Computed values

1. amorphous In-Ga-Zn-O (In:Ga:Zn = 3:2:1), O atom (bonded to 2 In and 1 Ga at 1.83 to 2.13 Å) (the lower in coupling of 2 such), defect-free, melt-quenched sample 5: LAK on r²SCAN geometries (remark: such values missed their lab check; a learned potential made the glass) ¹⁷O quadrupolar coupling constant C_Q 4.08 MHz
2. InGaZnO4 quenched into the amorphous state at 270 K ps⁻¹, O atom (bonded to 1 In and 3 Zn; 2.70 Å from the defect) at two interstitial H from a split H2 (charge 0; as one H on metal and a hydroxyl; the metals nearest to either H are Zn at 1.7 Å, In at 2.1 Å, Zn at 2.5 Å, Zn at 2.5 Å and In at 2.7 Å): HSE06 on r²SCAN geometries (remark: such values missed their lab check; a learned potential made the glass) ¹⁷O quadrupolar coupling constant C_Q 2.96 MHz